DFT results

Q: What does the study of doping limits (r2SCAN+rVV10, against HSE06's band edges) give for NaAlSiTeSe3 in P1?
A: The p-type doping limit above the valence-band top is 1.09 eV, the n-type doping limit below the conduction-band bottom is 0.96 eV and the lower doping limit is 0.96 eV.